DFT results

Compound; Space group; System; Functional; Remark; Result
magnesium bismuth oxide MgBiO3; No. 146; -; DD-r2SCANH; -; "calculated largest spacing between adjacent energy levels near the Fermi level 2.533 eV; calculated HOMO-LUMO gap 2.533 eV"
ZnIn2S2Se2; No. 1; substitutional Cd on the Zn site (CdZn), 1 in every 5 substituted; M06; -; "calculated largest spacing between adjacent energy levels near the Fermi level 2.629 eV; calculated HOMO-LUMO gap 2.629 eV"
francium sodium thallium chloride Fr2NaTlCl6; No. 225; substitutional Br on the Cl site (BrCl), with 4.17% bromine; mTASK; doubtful; calculated largest spacing between adjacent energy levels near the Fermi level 5.630 eV
cesium iron gallium fluoride CsFeGaF6; No. 149; -; GGA-PBEsol; -; "calculated largest spacing between adjacent energy levels near the Fermi level 1.879 eV; calculated HOMO-LUMO gap 0.160 eV"
Zn3STe2; No. 186; neutral interstitial H (H_i), supercell of 36 atoms; r²SCAN; -; "calculated largest spacing between adjacent energy levels near the Fermi level 0.262 eV; calculated HOMO-LUMO gap 0.262 eV"
K2PdTe2; C2/m; neutral He interstitial, 35-atom cell; HSEsol; -; "calculated largest spacing between adjacent energy levels near the Fermi level 0.935 eV; calculated HOMO-LUMO gap 0.935 eV"
Na2SnBr4; Cmmm; neutral Sn interstitial, 28-atom cell; r2SCAN+rVV10; -; "calculated largest spacing between adjacent energy levels near the Fermi level 1.664 eV; calculated HOMO-LUMO gap 0.794 eV"
GeSbF5; P1; -; RS-DDH; -; "calculated largest spacing between adjacent energy levels near the Fermi level 6.871 eV; calculated HOMO-LUMO gap 6.871 eV"